Calculated properties

Task: estimate the r2SCAN+rVV10 result for the reaction HCOOH → O2CH* + H* (by O-H scission) on a-Al$_{2}$O$_{3}$ with a surface OH coverage of 7.2 per nm² (supercell area of 1.11 nm²) (remark: one patch of a glass that a learned potential made; the slab has a lower form).
Answer: d$_{TS}$(H–O) of the bond formed in the reaction 1.22 Å, d$_{TS}$(O–Al) of the bond formed in the reaction 1.91 Å, O–H separation at the saddle point for the bond that breaks 1.23 Å and lower bound on the imaginary frequency along the reaction coordinate at the transition state 554 cm⁻¹

Q: What does r2SCAN+rVV10 give for the reaction O-H* + Si(nPr)(OMe)3 → O-Si(nPr)(OMe)2* + MeOH (first ligand exchange) on OH-terminated amorphous SiO$_{2}$ (4.1 OH/nm²) (surface supercell of 1.45 nm²) (remark: one patch of a glass that a learned potential made)?
A: The d(H–O) at the TS (bond formed) is 1.04 Å, the d(Si–O) at the TS (bond formed) is 2.17 Å, the R(O-H) in the transition-state geometry, bond broken is 1.47 Å, the R(Si-O) in the transition-state geometry, bond broken is 1.78 Å and the lower-bound estimate of the transition structure's imaginary frequency is 264 cm⁻¹.